Calculated properties

crystal	symmetry	functional	net spin moment [μ_B/atom]
GeS2	P42/nmc	r²SCAN+rVV10	0.00
Ca<sub>2</sub>AgO<sub>2</sub>Br<sub>2</sub>	I4/mmm, no. 139	r²SCAN+rVV10	0.00